compound, space group, theory, DOS within ~0.2 eV of EF [states/eV per atom]
Hg3NF3, "Pm-3m, No. 221", r²SCAN, 0.095
NbMoRh6, "P-6m2, No. 187", r2SCAN+rVV10, 0.686